Calculated properties

CrI3 (chromium(III) iodide), 2D sheet by HSEsol => VBM depth below vacuum 6.55 eV
Ge2TeSe, sheet, +2% uniaxial strain along a shortest lattice vector, other dimensions held by HSE06@PBE (remark: doubtful) => VBM depth below vacuum 4.72 eV
Y2Te2S, 2D sheet by HSE06 => VBM depth below vacuum 6.16 eV
BiSbSeTe2, 2D sheet, uniaxial strain ε_xx = -1.5%, x ∥ shortest lattice vector by r2SCAN => VBM depth below vacuum 5.17 eV
MoSSe, 2D sheet by HSE06 (remark: doubtful) => VBM depth below vacuum 6.42 eV
CdI2 (cadmium(II) iodide), 2D sheet by PBE => VBM depth below vacuum 6.42 eV
BiCl3 (bismuth trichloride), 2D sheet by optB88-vdW => VBM depth below vacuum 8.05 eV
W2ZrS3Se3, 2D sheet by HSE03 (remark: doubtful) => VBM depth below vacuum 5.92 eV
GeTe (germanium monotelluride), 2D sheet by optB88-vdW => VBM depth below vacuum 4.48 eV
AgBiCl4, 2D sheet by PBE => VBM depth below vacuum 5.98 eV
Sn2GeS6, 2D sheet by LDA => VBM depth below vacuum 6.74 eV
ScAsSe2Te, sheet by r2SCAN (remark: doubtful) => VBM depth below vacuum 6.65 eV
Sn2SSe3, 2D sheet by r2SCAN => VBM depth below vacuum 6.34 eV
Ge2S3Se, sheet, on the lattice of Sn2S3Se by PBEsol (remark: doubtful) => VBM depth below vacuum 6.64 eV
ZnCl2 (zinc dichloride), 2D sheet, +1% in-plane biaxial strain by PBE+D3(BJ) => VBM depth below vacuum 7.98 eV
BiSb3S3Te3, 2D sheet by LAK (remark: doubtful) => VBM depth below vacuum 4.96 eV